Computed values

hexagonal close-packed Pt by r²SCAN -> ρλ figure of merit along the worst transport axis 5.66 ×10⁻¹⁶ Ω m²
monoclinic Hf₂TiNi₃PdAs₄ [No. 6] by r²SCAN -> ρλ figure of merit along the worst transport axis 394 ×10⁻¹⁶ Ω m²